Simulation summary

With r²SCAN molecular dynamics, we obtain for the recoil ejection of F from the surface of α-quartz SiO2(0001) with 9.7 F per nm² (1.44 nm² slab at 0 K, outermost F with 1 bond to substrate Si, launched at 8.681 eV along the outward normal, single run) a restoring force on the fluorine atom at t = 5.97 fs of 5.00 eV/Å, a restoring force on the fluorine atom at t = 13.07 fs of 4.26 eV/Å, a restoring force on the fluorine atom at t = 22.09 fs of 2.68 eV/Å, a restoring force on the fluorine atom at t = 33.62 fs of 1.27 eV/Å, a restoring force on the fluorine atom at t = 47.55 fs of 0.61 eV/Å and a restoring force on the fluorine atom at t = 63.38 fs of 0.33 eV/Å.

Calculations on the recoil ejection of F from the surface of surface obtained by adding 11.2 F atoms per nm² to the bare (100) face of TiN (0.71 nm² slab at 0 K, outermost F with 1 bond to substrate Ti, launched at 6.43 eV along the outward normal, single run) with r²SCAN molecular dynamics yield a restoring force on the fluorine atom at t = 7.01 fs of 4.13 eV/Å, a restoring force on the fluorine atom at t = 15.71 fs of 2.95 eV/Å, a restoring force on the fluorine atom at t = 25.03 fs of 2.03 eV/Å, a restoring force on the fluorine atom at t = 39.22 fs of 0.77 eV/Å and a restoring force on the fluorine atom at t = 55.82 fs of 0.25 eV/Å.

With r²SCAN molecular dynamics, we obtain for the recoil ejection of F from the surface of OH/H-terminated Si(100)-(2×1) (one of each per dimer, all OH on the same side of the row) after replacement of 3.4 OH per nm² by F (1.18 nm² slab at 0 K, outermost F with 1 bond to substrate Si, launched at 6.816 eV along the outward normal, single run) a restoring force on the fluorine atom at t = 6.76 fs of 3.90 eV/Å, a restoring force on the fluorine atom at t = 14.86 fs of 3.04 eV/Å, a restoring force on the fluorine atom at t = 23.86 fs of 2.24 eV/Å, a restoring force on the fluorine atom at t = 35.86 fs of 1.18 eV/Å, a restoring force on the fluorine atom at t = 50.86 fs of 0.57 eV/Å and a restoring force on the fluorine atom at t = 67.36 fs of 0.28 eV/Å.